At the ωB97M-V//ωB97X-D3(BJ) level, the CF2⁻ + CH2F⁺ ion-pair channel of gas-phase CH2FCF2 under electron impact (parent molecule: 1,1,2-trifluoroethyl radical) (remark: not checked against measurements) shows a thermochemical threshold energy at 0 K of 11.13 eV. At the PBE0-D3(BJ)//ωB97X-D3(BJ) level, the gas-phase dissociative ionization e⁻ + CuCp(NH3) → Cu(NH3) + Cp⁺ + 2 e⁻ (remark: not checked against measurements) shows a thermochemical threshold energy at 0 K of 11.34 eV. At the r2SCAN-D4//ωB97X-D3(BJ) level, the dissociative attachment process e + CFBr3 → F⁻ + CBr3 in the gas phase (remark: not checked against measurements) shows a thermochemical threshold energy at 0 K of 1.03 eV. At the B2GP-PLYP-D3(BJ)//ωB97X-D3(BJ) level, the gas-phase dissociative electron attachment e⁻ + Te(OH)(OMe) → Te(OMe) + OH⁻ (remark: not checked against measurements) shows a thermochemical threshold energy at 0 K of 1.07 eV. At the PBE0-D3(BJ)//ωB97X-D3(BJ) level, the reaction BrCN(g) + e⁻ → CBr⁺(g) + N(g) + 2e⁻ (parent molecule: cyanogen bromide) shows a thermochemical threshold energy at 0 K of 16.93 eV. According to r2SCAN-D4//ωB97X-D3(BJ), the gas-phase dissociative ionization e⁻ + Hf(NH2)(NMe2)3 → Hf(NMe2)3 + NH2⁺ + 2 e⁻ (remark: not checked against measurements) has a thermochemical threshold energy at 0 K of 15.49 eV. At the PBE0-D3(BJ)//ωB97X-D3(BJ) level, the gas-phase ion-pair dissociation e⁻ + ReOCl → ReCl⁺ + O⁻ + e⁻ (remark: not checked against measurements; includes a large, rough spin-orbit shift) shows a thermochemical threshold energy at 0 K of 12.96 eV. At the r2SCAN-D4//ωB97X-D3(BJ) level, the gas-phase dissociative ionization e⁻ + BH2(SiMe3) → BH2 + SiMe3⁺ + 2 e⁻ (remark: not checked against measurements) shows a thermochemical threshold energy at 0 K of 9.73 eV.